## TlBa3Cu8Te2Se6 in P4/mmm, (113) surface
r2SCAN results
work function φ: 4.30 eV

## Ca1 O3 Te1 in P6₃mc, no. 186
r2SCAN results
density ρ: 3.78 g/cm^3
signed distance to the hull of all other phases (positive above): 76 meV/atom
crystal binding energy relative to isolated atoms: 4.63 eV per atom

## titanium oxide TiO₂ in C2/m, no. 12
B3LYP results
calculated minimum direct energy gap: 4.56 eV
density ρ: 3.06 g/cm^3
signed distance to the hull of all other phases (positive above): 83 meV/atom
measured: TiO2 (anatase, I41/amd): smallest direct gap = 3.5 eV; TiO2 (phase not stated): density = 4.3 g/cm³

## tin sulfide Sn₂S₃ in R-3m, no. 166
the RPA on formation and cohesion (on r2SCAN's orbitals) results
cohesive energy in the random-phase approximation: 3.38 eV per atom

## CsNbWO6 in Cc
r2SCAN results
mean atomic volume: 15.8 Å3/atom

## HgIn4P5 in I-4
r2SCAN+rVV10 results
modulus of rigidity: 23 GPa
Young modulus: 62 GPa

## As1 Ge1 Ir1 Pt1 S2 in Pca2₁, no. 29
r2SCAN+rVV10 results
bulk modulus B: 170 GPa

## As2 Ga1 K1 S2 Si1 Zn2 in P3m1, no. 156, temperature: 300
Boltzmann equation in PET-MAD, on a structure that the potential relaxed and DFT didn't results
average phonon thermal conductivity at 300 K from Boltzmann transport with an ML potential: 7.07 W m-1 K-1
largest principal value of the lattice thermal conductivity tensor at 300 K (machine learning interatomic potential, phonon BTE): 8.97 W m-1 K-1
lattice thermal conductivity along the least conductive direction at 300 K (BTE, machine-learned potential): 3.27 W m-1 K-1
κL anisotropy (max/min) at 300 K from the phonon BTE with an ML potential: 2.75
directionally averaged lattice thermal conductivity κL of the isotopically pure crystal at 300 K from the phonon BTE with an ML potential: 7.33 W m-1 K-1
average phonon broadening relative to mode frequency at 300 K from the BTE with a machine-learning force field: 1.19 %